Computed values

When Ca2MgAgN (space group P4/mmm) is calculated with r2SCAN, the mean Bader basin volume (Ca) is 14.2 Å³, the mean Bader basin volume (Mg) is 8.4 Å³, the mean Bader basin volume (Ag) is 43.6 Å³ and the mean Bader basin volume (N) is 21.6 Å³.